1. BiSn$_2$Ca (P4/mmm), wavelength: 633, thickness: 10: GGA-PBE C* 7, solar absorptance α$_s$ (flat surface) 21 %, visible light transmittance of a 10 nm thick film 25 %, width of the hyperbolic energy window 0.00 eV
2. SnCaSb$_2$ (P4/mmm), wavelength: 633, thickness: 10: GGA-PBEsol C* 7, solar absorptance α$_s$ (flat surface) 30 %, visible light transmission (VLT) at 10 nm film thickness 36 %, width of the hyperbolic energy window 0.00 eV, reflectance contrast between polarisations at 633 nm 17 points